DFT results

rhombohedral CuK4RbSb2 (R-3m); PET-MAD-S 1.6 (machine-learned potential); Voigt–Reuss–Hill shear modulus: 8.84 GPa; Hill-averaged Young's modulus: 22.91 GPa; stiffness matrix element C11: 34.73 GPa; stiffness matrix element C12: 12.46 GPa; stiffness matrix element C13: 5.92 GPa; stiffness matrix element C33: 51.13 GPa